r2SCAN on r2SCAN+rVV10 geometries gives a surface Mo atom (bonded to 10 Mo, and to N and C of the adsorbate; level with the adsorbate-free surface's top heavy atom; one of 2 alike) beside intact adsorbed 1,3-dimethylimidazol-2-ylidene on bare (110)-oriented molybdenum surface (adsorbate coverage of 0.89 per nm²) a Bader charge of Mo (ground state) of 0.36 e and a Bader charge of Mo (with the core hole, counting its charge) of -0.10 e.